| Formula | Space group | Case | Theory | a-axis length [Å] | Length of lattice vector c [Å] | ⟨d_NN⟩ (dopant site, 5-fold coordination) [Å] | Volume change per atom [%] |
|---|---|---|---|---|---|---|---|
| SrAl3Si | I4mm | substitutional Ge on the Si site, substitution level 1/5 | DFT-r2SCAN | 4.457 | 10.72 | 2.652 | 0.476 |